Calculated properties

Within vdW-DF-cx, IrCuZn4Si2 (space group P-6m2) is found to have an electronic density of states near the Fermi level (within about 0.2 eV) of 0.281 states/eV per atom.
ordered Ba0.5Ca0.5IrN (space group P-4m2) was studied in r2SCAN+SOC, where its electronic density of states near the Fermi level (within about 0.2 eV) equals 0.307 states/eV per atom.
MoNiGe2 (space group P4mm) was studied in DFT-HSE06, where its electronic density of states near the Fermi level (within about 0.2 eV) equals 0.492 states/eV per atom and its average vF equals 4.358 10⁵ m/s.
WZrTe4 (space group R3m) was studied in rVV10, where its electronic density of states near the Fermi level (within about 0.2 eV) equals 0.311 states/eV per atom.
HfZrCN (space group Pmn2_1) (fixed HfMoCN cell) was studied in DFT (LDA), where its electronic density of states near the Fermi level (within about 0.2 eV) equals 0.251 states/eV per atom.
MoN (space group P6_3/mmc) was studied in DFT-PBEsol, where its electronic density of states near the Fermi level (within about 0.2 eV) equals 0.375 states/eV per atom.
TiNb2Ga (space group P4/mmm) was studied in DFT-HSE06, where its electronic density of states near the Fermi level (within about 0.2 eV) equals 0.812 states/eV per atom.
ZrPS (space group P4/nmm) was studied in DFT-PBEsol, where its electronic density of states near the Fermi level (within about 0.2 eV) equals 0.327 states/eV per atom, its polarization-averaged intraband plasma energy equals 4.937 eV, its basal-plane Drude plasma energy ħω_p equals 5.830 eV, its intraband plasma frequency ωp (E ∥ c) equals 2.268 eV, its ρ0λ averaged over transport directions equals 14.80 10⁻¹⁶ Ω m² and its in-plane ρλ product equals 10.95 10⁻¹⁶ Ω m².